First-principles data

BaSi2 (space group P6/mmm) by r²SCAN => resistivity × MFP, worst axis 34.7 ×10⁻¹⁶ Ω m²